{"compound": "Bi3SbSe3Te3", "space_group": "#6", "system": "sheet, 1-layer", "method": "PBE+D3(BJ)", "mean nearest-neighbor separation [Å]": 2.928, "out-of-plane distance between the outermost atoms [Å]": 7.508, "a [Å]": 4.207, "length of lattice vector b [Å]": 7.296}
{"compound": "B2PSb", "space_group": "P3m1", "system": "(11-20) surface, 5.2 Å film", "method": "PBE", "mean nearest-neighbor separation [Å]": 1.987, "film thickness measured between the outermost atomic centers [Å]": 4.046, "shortest nearest-neighbor distance [Å]": 1.857}